formula	space group	system	theory	result
triclinic Ni2Ti13	P-1	-	DFT-PBEsol	electronic DOS in a window of about ±0.4 eV centered on the Fermi energy 1.315 states/eV per atom; VRH shear modulus G 38.80 GPa; Young's modulus E in the Hill approximation 105.5 GPa; Poisson's ratio from the Hill-averaged bulk and shear moduli 0.359; longitudinal sound speed in the polycrystalline material 5.813 km s⁻¹; transverse acoustic velocity v_T in polycrystalline form 2.724 km s⁻¹
CaLa2CoBi	P2/m	Ba substituting for La, 1 in 12	DFT-HSE06	electronic DOS in a window of about ±0.4 eV centered on the Fermi energy 0.459 states/eV per atom
RuAl6	Cmcm	Fe substituting for Ru, 1 in 4	DFT-PBEsol	electronic DOS in a window of about ±0.4 eV centered on the Fermi energy 0.295 states/eV per atom
HfTiBi	Pnma	neutral Bi-on-Hf antisite, 24-atom cell	r²SCAN+SOC	electronic DOS in a window of about ±0.4 eV centered on the Fermi energy 0.739 states/eV per atom
tetragonal BiSn3Sc2	I4_1/amd	-	DFT (LDA)	electronic DOS in a window of about ±0.4 eV centered on the Fermi energy 0.481 states/eV per atom
monoclinic Au2AgI4	C2	-	AM05	electronic DOS in a window of about ±0.4 eV centered on the Fermi energy 0.680 states/eV per atom
TiPdNi4	F-43m	neutral Pd-on-Ti antisite, 24-atom cell	r²SCAN+rVV10	electronic DOS in a window of about ±0.4 eV centered on the Fermi energy 1.076 states/eV per atom
RuIr2Cu2Al4	C2	-	DFT-HSE06	electronic DOS in a window of about ±0.4 eV centered on the Fermi energy 0.516 states/eV per atom
triclinic Sn2AuPdLa	P-1	neutral palladium-on-gold antisite, supercell of 30 atoms	DFT-PBEsol	electronic DOS in a window of about ±0.4 eV centered on the Fermi energy 0.459 states/eV per atom
orthorhombic Al6Cu2Ni3Co	Amm2	lead substituting for aluminum (next to 6 Al, 2 Cu and 6 Ni), 1 of 12 replaced	DFT-HSE06	electronic DOS in a window of about ±0.4 eV centered on the Fermi energy 0.241 states/eV per atom
monoclinic Sn3Ti2S6Se4	C2/m	-	HSE03	electronic DOS in a window of about ±0.4 eV centered on the Fermi energy 0.126 states/eV per atom
CuSn3O4	-	phosphorus substituting for oxygen (next to 4 Sn) in a sheet, 1 of 16 replaced	r²SCAN+rVV10	electronic DOS in a window of about ±0.4 eV centered on the Fermi energy 0.323 states/eV per atom
orthorhombic Sn7NbIr4	Amm2	intermediate pair	DFT-HSE06	electronic DOS in a window of about ±0.4 eV centered on the Fermi energy 0.305 states/eV per atom
hexagonal AuV4C2S	P-6m2	titanium substituting for vanadium (site 2 of 2), 1 of 16 replaced	optPBE-vdW	electronic DOS in a window of about ±0.4 eV centered on the Fermi energy 0.655 states/eV per atom
orthorhombic RhTiSi	Pnma	-	DFT-r2SCAN	electronic DOS in a window of about ±0.4 eV centered on the Fermi energy 0.693 states/eV per atom
Pd12Zn3Bi	P4/mmm	-	r²SCAN+SOC	electronic DOS in a window of about ±0.4 eV centered on the Fermi energy 0.731 states/eV per atom